First-principles data

1. hafnon (HfSiO₄), complex of fluorine replacing oxygen and a hydrogen interstitial defect, charge +1, spin 1/2, about C1 symmetry, nucleus: H with 2 O at 1.82 to 2.06 Å, 1 Si at 1.98 Å and 1 F at 2.01 Å, part of the defect and with the most spin: HSE06 (remark: this charge is never the stable one) smallest-magnitude principal value of the ¹H hyperfine tensor 1215 MHz, ¹H A-tensor principal component of second-largest magnitude 1222 MHz, largest-magnitude principal value of the ¹H hyperfine tensor 1234 MHz
2. non-crystalline In–Ga–Zn oxide with [In]:[Ga]:[Zn] = 1:3:2, Zn atom (bonded to 4 O; 3.89 Å from the defect) at an O vacancy with one H 2.1 Å away (charge -1; as H on metal; the missing O was bonded to 1 In, 1 Ga and 1 Zn; the metals nearest to the vacant site are Zn at 1.5 Å, Ga at 1.6 Å, In at 2.4 Å, Ga at 3.1 Å and Zn at 3.3 Å): r²SCAN (remark: not checked against measurements; a learned potential made the glass; the structure isn't a minimum in HSE06; metals trap two of the electrons, and in HSE06 such forms are almost never as stable as charge +1; without the cell's charged background, about 0.2 eV higher per unit of positive charge; with the core hole its sign may differ) Zn 1s binding energy shift without final-state effects, relative to the Zn average in the defect-free film 0.14 eV, initial-state contribution to the Zn 1s binding energy shift, referenced to the same atom with no defect present -0.09 eV
3. aqueous-phase oxidation of GaCl₂(H₂O)-SbH₂ (a model cluster for GaSb) with H₂O₂ at the Ga-Sb bond, 3 further explicit waters, etchant at 1 mol/L, a second alternative to the lowest path found, multistep oxidation: ωB97M-V/SMD//B3LYP-D4 (remark: this method missed its lab check; the vibrations don't confirm a saddle; probably too high, as this functional overestimates saddles with a long O-O bond; the metal has fewer neighbors than in many solids, so may react far more easily than its film; the metal may hold too few waters; ωB97M-V's barriers on metals are below measured ones) Gibbs energy of activation at 25 °C taken as the largest increase from the reactants or any preceding minimum 116.0 kJ mol⁻¹
4. GaAl7N8 (Cm), Se on N's site, an ordered alloy, on the 4b site with 3 Al + 1 Ga neighbours at a mean 1.90 Å: HSE06 (remark: a lower state may be missing; this method missed its lab check on levels) emission bandwidth at 300 K for hole capture by a center of charge 0 0.72 eV
5. breaking of the Si-Ge bond in a cluster model of SiGe, SiH₂(GeH₃)-GeH₃, on reaction with HF in the aqueous phase, microsolvated by 2 extra waters, 1 mol/L etchant, associative route: PBE0-D3(BJ)/SMD//B3LYP-D4 (remark: this method missed its lab check; ωB97M-V's barriers for Ge and SiGe are far above those from measured etch rates) Gibbs energy of activation at 25 °C taken as the largest increase from the reactants or any preceding minimum 107.5 kJ mol⁻¹, log10 of the Eyring rate constant per bond (s⁻¹) at 25 °C and 1 M etchant -6.0
6. indium zinc oxide (amorphous, 1 In per 5 Zn), O atom (bonded to 1 In and 3 Zn; 2.65 Å from the defect) at an O vacancy holding one H (charge -1; as H on metal; the missing O was bonded to 1 In and 3 Zn; nearest metals Zn at 1.6 Å, Zn at 1.9 Å, In at 2.1 Å, Zn at 2.5 Å and Zn at 3.1 Å): r²SCAN (remark: not checked against measurements; a learned potential made the glass; it may ionize in a larger cell; metals trap two of the electrons, and in HSE06 such forms are almost never as stable as charge +1; without the cell's charged background, about 0.2 eV higher per unit of positive charge; with the core hole its sign may differ) O 1s binding energy shift without final-state effects, relative to the O average in the defect-free film -0.04 eV, initial-state contribution to the O 1s binding energy shift, referenced to the same atom with no defect present -0.12 eV
7. the aqueous equilibrium [Ag(C2H4NO2)(H2O)2] ⇌ [Ag(C2H4NO2)(OH)]⁻ + H2O + H⁺, ligand, in any protonation state: glycinate: PBE0-D3(BJ)/SMD//B3LYP-D4 with 12 explicit outer waters (remark: the same calculation in ωB97M-V/SMD missed its lab check; the method's mean absolute error on like measurements is 2.2 log units) pKa (25 °C) 9.0
8. N dangling bond (backed by two Si) near the interface of Si₃N₄ on Si(001), 3.5 Å into the amorphous Si3N4 from interface 2, total charge 0, reaction: N• + H2 → N-H + H: HSE06 (remark: one path at one site in one model; not checked against measurements) energy of the separated products relative to the separated reactants -0.32 eV
9. vacuum-separated HfO₂ (100) slab containing 6 cation planes and constructed from the antipolar orthorhombic structure (space group Pbca), planes indexed using lattice constants 10.0, 5.2, 5.0 Å, after adsorption of 1 HF on each face of the 26 Å² cell: one-shot HSE06 on r2SCAN+rVV10 orbitals and geometries (remark: not checked against measurements; the bare film is only metastable) reaction energy per HF taken up by the bare film (negative if exothermic) -2.307 eV
10. bare Co(0001) surface, band of the C-H stretch of CH bonded to two C and two Co (one mode per cell) at the reacting site after the step aniline → NHPh* + H* (aniline dissociates at a bond to H), lateral cell size 0.8 nm²: rev-vdW-DF2 (remark: such values missed their lab check in r2SCAN+rVV10; the product may have lower forms) ω_harm 2904 cm⁻¹
11. H interstitial in amorphous In-Sn-Zn-O (In:Sn:Zn = 4:1:1), site average: DD-PBE0 + transition-state theory with r2SCAN prefactors (remark: a learned potential made the glass; not checked against measurements) log10 of the proton hop rate (s⁻¹) to another O, lowest-barrier hop, charge state +1, 100 °C 6.3, log10 of the proton hop rate (s⁻¹) to another O, lowest-barrier hop, charge state +1, 250 °C 8.2
12. sapphire (Al₂O₃), complex of hafnium replacing aluminum and zinc replacing aluminum, charge +1, spin 1/2, about C1 symmetry, nucleus: Hf with 6 O at 1.99 to 2.09 Å, part of the defect, 3.98 Å from the atom with the most spin: DD-PBE0 on HSE06 geometries (remark: HSE06, which gave the structure, may spread the hole too far) ∫(ρ↑ − ρ↓) dV over the atom's Voronoi cell -0.002 electrons
13. non-crystalline In–Ga–Zn oxide with [In]:[Ga]:[Zn] = 1:3:6, Ga atom (bonded to 4 O; 3.09 Å from the defect) at an O vacancy with one H 3.7 Å away (charge -1; as H on metal; the missing O was bonded to 1 Ga and 3 Zn; the metals nearest to the vacant site are Ga at 1.3 Å, Ga at 1.7 Å, Zn at 2.3 Å, Zn at 3.3 Å and Zn at 3.4 Å): HSE06 on r2SCAN geometries (remark: such values missed their lab check; a learned potential made the glass; metals trap two of the electrons, and in HSE06 such forms are almost never as stable as charge +1) C_Q (e²qQ/h) of ⁷¹Ga -20.4 MHz
14. O interstitial near the polar-face interfaces of SiO₂ on 4H-SiC, model 3, 0.7 Å into the amorphous SiO2 from interface 1, the Si face, (0001), of 4H-SiC against SiO2, bonded to 1 C + 1 Si at charge +2, bonded to 2 Si at charge -2: r²SCAN (remark: one site in one model; a metastable level in HSE06; the same calculation in HSE06 missed its lab check) thermodynamic transition level ε(+2/+1) relative to the 4H-SiC valence band maximum 0.11 eV
15. α-cristobalite SiO2(101) with 4.9 single silanols per nm², reaction O-SiHCl2* + N2O → O-SiCl2(OH)* + N2 (oxidant's insertion; following O-H* + SiHCl3 → O-SiHCl2* + HCl; the grafted Si is bonded to one O of the surface), 1.63 nm² cell: transition-state theory on HSE06-D3(BJ)//r2SCAN+rVV10 with a ωB97M-V cluster correction (remark: not checked against measurements) log10 k for the surface reaction of the adsorbed reactant (k in s⁻¹, 300 °C) -5.0, log10 k for the surface reaction of the adsorbed reactant (k in s⁻¹, 400 °C) -2.4
16. an extra Ir atom in amorphous Ga2O3, charge -1, Fermi level at mid-gap, mean over cells' lowest sites: DD-PBE0 on r2SCAN geometries (remark: not checked against measurements; a learned potential made the glass; charge or spin leaves the guest in some cells; an electronic state is unsure; this method may prefer other sites) formation energy with μ_Ir set to the energy of an isolated Ir atom -1.42 eV
17. bare monoclinic ZrO2(-111), C atom (bonded to 3 H and C) of intact adsorbed EtCOOH, coverage 0.75 per nm²: r2SCAN ΔSCF on r2SCAN+rVV10 geometries (remark: not checked against measurements; at best metastable, as a reacted form is lower; a bond of the surface opens) core-level C 1s binding-energy shift relative to C bonded to 3 H and C in gaseous EtCOOH -1.19 eV, initial-state part of the C 1s shift (relative to C bonded to 3 H and C in gaseous EtCOOH) -0.02 eV, final-state (screening) part of the C 1s shift (relative to C bonded to 3 H and C in gaseous EtCOOH) -1.17 eV
18. CuCl(110), ligand transfer Cl* + Al(CH3)3 → CH3* + AlCl(CH3)2, which hands CH3 to a top Cu atom (originally bonded to 3 Cl), 1.60 nm² cell: HSE06-D3(BJ)//r2SCAN+rVV10 (remark: not checked against measurements; the whole slab distorted, so it may not be the real surface) ΔE_ads before reaction (negative if bound) -0.86 eV, reaction energy with the surface in its lowest-energy configuration found, separated reactants to separated products -0.03 eV
19. NH₃(ads) → NH₂(ads) + H(ads) on Ru(101̄5) with 0.6 nm⁻² of preadsorbed para-cymene, 1.69 nm² cell, cymene: p-cymene: rev-vdW-DF2 (remark: this method missed its lab check on clean surfaces' barriers; the barrier may be too high, as the path starts above the reactants' lowest state; the search may have missed a lower arrangement of the layer; the clean surface's cell may differ in width) TS energy shift, covered minus clean surface, gas-referenced 0.15 eV
20. TiSi (Pnma), manganese replacing silicon, chemical potentials bounded by the elemental phases or spontaneous vacancy formation, competing compounds not considered: RPBE on r2SCAN geometries (remark: not checked against measurements) Mn impurity formation energy in the Ti-rich limit, referenced to bulk Mn 0.32 eV, Mn impurity formation energy in the Si-rich limit, referenced to bulk Mn 1.80 eV
21. the reaction SiH2Cl2* → SiH2Cl* + Cl* on Si-terminated CoSi2(111) precovered with 2.7 Me-amd per nm², 1.49 nm² cell, Me-amd: N,N'-dimethylacetamidinate: r2SCAN+rVV10//rev-vdW-DF2 (remark: the same calculation in rev-vdW-DF2 missed its lab check on clean surfaces' barriers; the layer has a lower arrangement that the search missed; the barrier may be too low, as DFT didn't follow the whole path) intrinsic activation energy of the surface step, from the adsorbed reactant 0.21 eV
22. fluorinated wurtzite ZnO(101̄0) with 11.9 F/nm², ligand transfer F* + BF2Cl → Cl* + BF3, which hands Cl to a top Zn atom (originally bonded to 4 F and 1 O), lateral cell area of 1.34 nm²: RPBE//r2SCAN+rVV10 (remark: not checked against measurements; the surface is metastable, as it has a lower form) ΔE_ads before reaction (negative if bound) 0.13 eV, overall reaction energy, separated reactants to separated products -0.98 eV, final-state energy before desorption, relative to the separated reactants -0.73 eV, E_des(product) -0.24 eV
23. NH₂* on Rh(100), simulation cell of 1.16 nm² in the surface plane: optB88-vdW//rev-vdW-DF2 average formation energy per adsorbed species at 0.9 per square nanometre, relative to NH₃ and H₂ in the gas phase -0.83 eV, average formation energy per adsorbed species at 3.4 per square nanometre, relative to NH₃ and H₂ in the gas phase -0.77 eV, average formation energy per adsorbed species at 5.2 per square nanometre, relative to NH₃ and H₂ in the gas phase -0.73 eV, average formation energy per adsorbed species at 6.9 per square nanometre, relative to NH₃ and H₂ in the gas phase -0.70 eV, average formation energy per adsorbed species at 8.6 per square nanometre, relative to NH₃ and H₂ in the gas phase -0.52 eV, average formation energy per adsorbed species at 10.3 per square nanometre, relative to NH₃ and H₂ in the gas phase -0.36 eV
24. Mo(110)/wz-Al₀.₆₇Sc₀.₃₃N(0001)/Mo(110) heterostructure under short-circuit conditions, 8 cation planes thick, ordered alloy with zigzag chains of the rarer cation, at +1% biaxial strain, bcc Mo strained to fit the film, abrupt single-domain model: r2SCAN+rVV10 (remark: not checked against measurements) lower principal misfit strain in the electrode fitted to the film (+ tensile, − compressive) -3.4 %, principal strain ε_max of the electrode constrained to the film lattice (negative if compressive) 4.7 %